First-principles data

compound & space group & system & functional & calculated energy gap [eV] \\
\hline
beta-Al2TiO5 & - & (100)-plane biaxial strain: -0.75% & HSE & 4.72 \\
LaAu2ZnSi & #119 & lattice fixed to that of LaAu2ZnAl & HSE & 0.00 \\